DFT results

crystal	space group	system	theory	result
C4H12Br4CuN2	C2/c	external pressure of 3 GPa	HSE06+D3	unit-cell parameter a 10.42 Å; cell parameter along the b axis 6.536 Å; c-axis length 15.40 Å; crystallographic density Dx 3.171 g/cc; nearest-neighbor distance averaged over all atoms 1.351 Å; minimum first-shell distance around N 1.031 Å
GeP (germanium monophosphide)	Cmc2_1	-	r2SCAN+D3(BJ)	directional harmonic mean hole mass ⟨1/mh*⟩⁻¹ 0.504 mₑ
Y5Ga3N8	C222	lattice fixed to that of Sc5Ga3N8	r2SCAN meta-GGA	median ħω of optical transitions 6.613 eV
Hf3MoC4	I4/mmm	-	r2SCAN meta-GGA	ΔEf -0.8 eV/atom
CrPd8	I4/mmm	ferromagnetic configuration	rVV10	net magnetization 0.2 μB/atom
NbSn4S6Se4	P3m1	-	HSE06+D3(BJ)	volume per atom 22 Å3/atom
KPtH3	P6_3/mmc	lattice fixed to that of KPdH3	DFT (PBEsol)	elastic stiffness coefficient c44 4.98 GPa; polycrystalline Poisson's ratio ν (Hill average) 0.295
CoNi3Au2Sn8	Pm	-	DFT (PBEsol)	ΔEf -0.3 eV/atom